compound	case	method	remark	reaction energy for Al doping that consumes corundum and H2O and yields monoclinic ZrO2 [eV per Al]
t-ZrO2 (101) slab in vacuum (P42/nmc, 6 cation layers)	indexed on a 3.6 × 3.6 × 5.2 Å cell, with 2 H2O taken up on each face, doped with 1 Al for Zr and 1 interstitial H per 45 Å² cell, dopants in the second cation layer	LDA on r2SCAN+rVV10 geometries	not checked against measurements	0.366